DFT results

At the DFT-HSE06 level, a neutral H interstitial in SrCeN2 (R-3m) (28-atom cell) shows a calculated widest gap near the Fermi level of 2.008 eV and a calculated gap between filled and empty levels of 0.000 eV.
According to DFT-r2SCAN, the point defect Cu_Ni in tetragonal NiGe (P4/nmm) (1-in-16 replacement) has a lattice constant a of 3.303 Å, a lattice constant c of 4.787 Å, a mean distance from the doped site to its 10 nearest neighbours of 2.602 Å and a change in volume per atom of 0.788 %.
According to DFT (LDA), tetragonal ZrCuSi2 (P4/nmm) has a calculated band gap of 0.00 eV.
At the DFT-HSE06 level, the point defect Si_O in ilmenite CdSnO3 (R-3) (1-in-24 replacement) shows a substitution energy of 5.54 eV.
At the DFT-r2SCAN level, the point defect v_Zr[0] (site 1 of 3) in tetragonal Zr5Cu3 (P4/mmm) (periodic cell with 32 atoms) shows a mean outward shift of the defect site's first shell of neighbours of -0.392 Å and a largest shift of a host atom of 0.392 Å.
According to DFT-HSE06, La3Pt3Ge (P-1) has a density of states within about 0.4 eV of the Fermi level of 0.606 states/eV per atom.
According to r²SCAN+D3(BJ), orthorhombic Mg5Rh6Sn(010) surface (Cmmm) (slab thickness = 19.7 Å) has a surface energy of 2.16 J/m².
According to SCAN+rVV10, a neutral P vacancy (3-fold site) in MnPdP (P31m) (27-atom cell, from the pure elements) (remark: doubtful: it includes the strain energy of another functional's geometry) has a defect formation energy of 1.24 eV.
At the WC level, a neutral Zn vacancy (site 2 of 5) in Mg3Zn5O8 (R3m) (48-atom cell) shows a net spin moment of the cell of 1.965 μB and a largest spin moment on one atom of 0.407 μB.
According to DFT-HSE06, monoclinic NaLiH6Si4O12 (Cc) (remark: doubtful: it includes the strain energy of another functional's geometry) has an energy of mixing from NaH3Si2O6 and LiH3Si2O6 in the Fdd2 structure of -0.103 meV/atom.
According to SCAN+rVV10, tetragonal ScPt2Zn (I-4m2) (remark: doubtful: it includes the strain energy of another functional's geometry) has an energy of formation of -1.04 eV per atom.
At the DFT-r2SCAN level, tetragonal Ba5Sr4(100) surface (I4/mmm) (slab thickness = 21.5 Å) shows a surface energy of 0.35 J/m².
At the MACE-MPA-0 (machine-learned potential) level, monoclinic Y2GaGe2 (C2/m) shows a volume of 22.0 Å³ per atom.
At the DFT-r2SCAN level, rhombohedral Cd5HgSSe5 (R3) shows a lattice constant a of 7.470 Å and a lattice constant c of 21.12 Å.
At the HSE03 level, the (100) surface of Ca2Ni2Zn (Immm) (4.1 Å film) shows a calculated band gap of 0.00 eV.
At the DFT-PBEsol level, tetragonal MgFe4Sn6 (I-42m) shows a lowest optical phonon at the zone centre (negative if imaginary) of -119.4 cm⁻¹.
According to vdW-DF-C09, monoclinic Cd2Ir2Al3Sn (Cm) (remark: doubtful: it includes the strain energy of another functional's geometry) has an energy of formation of -0.33 eV per atom.
According to SOGGA, the (101) surface of La4YGa5 (P4/mmm) (14.4 Å film) has a density of states within about 0.2 eV of the Fermi level of 0.756 states/eV per atom.
At the DFT-r2SCAN level, rhombohedral Pt4Cu(10-11) surface (R-3m) (slab thickness = 4.7 Å) shows a mean distance to the nearest neighbour of 2.520 Å, a distance between the film's outermost nuclei of 2.918 Å and a shortest distance between two atoms of 2.488 Å.
According to DFT-r2SCAN, tetragonal Sc4Co3Ga (P4/mmm) has a net moment of 0.15 μB per atom.
According to vdW-DF3-opt2, the point defect Pt_In in orthorhombic InS (Pnnm) (1-in-16 replacement) (remark: doubtful: it includes the strain energy of another functional's geometry) has a substitution energy of 1.41 eV.
At the DFT-HSE06 level, the (110) surface of Cs3H2F (I4/mmm) (9.2 Å film) shows a calculated smallest direct gap of 3.512 eV.
According to rVV10, Bi4Sb2Se4Te5 (Cm) has a shear modulus (Hill average) of 18.90 GPa, a Young's modulus (Hill average) of 47.74 GPa and a Poisson's ratio (Hill average) of 0.263.
At the PBEsol+SOC level, a (001) film of Nb2Ru (about 10 Å thick) shows a work function of 4.13 eV.